DFT results

When La on Ti's site in a stack of amorphous HfO2 and amorphous SiO2 between TiN(001) electrodes with 1.7 more O per nm² (0.6 Å from the electrode's outer plane at interface 1 (with the amorphous HfO2), at a site bonded to 5 N + 1 O, 8.6×10¹³ per cm²) is calculated with r²SCAN (remark: one site in one model), the shortest interatomic distance from the La atom to a bonded neighbor, N is 2.310 Å and the charge state of the La atom by Bader charge partitioning is 1.81 e.